Calculated properties

* monoclinic CsAlS2 (space group C2/c), temperature: 300: r²SCAN κph ∥ c (300 K, BTE, r2SCAN) 0.78 W m-1 K-1
* cubic RbKTa2O6 (space group Fm-3m): GGA-PBEsol mass density 7.52 g/cm3
* monoclinic K3Na3Sc2In4O12 (space group C2/m): HSE theoretical Eg (direct) 4.41 eV
* rhombohedral Ni2PtSn4 (space group R-3m), spin-orbit: if heavy: the Boltzmann equation for a metal (on r²SCAN's electron-phonon coupling, with PBEsol's spin-orbit correction) ρph(300 K) from r2SCAN with any SOC correction 7.95 micro-ohm cm, lowest principal resistivity ρ_min at 300 K (phonon scattering only) 6.29 micro-ohm cm, ratio of the resistivity along the least conductive direction to that along the most conductive 2.66, electronic mean free path ℓ at T = 300 K from r²SCAN, with any spin–orbit coupling correction included 16.2 nm, r2SCAN Drude scattering time τ of electrons at 300 K, including any SOC correction 16.9 fs, electrical resistivity of a square nanowire 8 nm wide at 300 K (r2SCAN, with any SOC correction) 17.5 micro-ohm cm
* K2Sn2O3 (space group I213), carriers: holes: a model fitted to full electron-phonon transport (PBEsol, on bands fitted to HSE06's) p-type PF_max (averaged over directions, model fitted to full electron-phonon matrix elements) 3.6 μW/(cm K²)
* GaZr6N4 (space group Cmcm): r²SCAN resistivity ρ at 300 K 60 micro-ohm cm
* rhombohedral BiGeTe3 (space group R-3), temperature: 300: Boltzmann equation in r²SCAN+rVV10 (remark: relaxed again to a c axis 7% shorter than its try's) orientation-averaged phonon thermal conductivity at 300 K from r²SCAN Boltzmann transport calculations 1.82 W m-1 K-1, minimum principal component of κph(300 K) from the BTE at the r²SCAN level 0.74 W m-1 K-1, anisotropy factor κ_lat(max)/κ_lat(min) at T = 300 K from the BTE with the r2SCAN meta-GGA 3.18, ⟨Γ/ω⟩ (phonon BTE, r2SCAN, 300 K) 1.62 %, fractional contribution of intermode tunnelling to κph at T = 300 K from the phonon Boltzmann equation in r2SCAN 4.62 %
* cubic Bi2O3 (space group Fd-3m): HSE06 with spin-orbit coupling where it matters, at 300 K HSE06 electron DOS mass 0.93 mₑ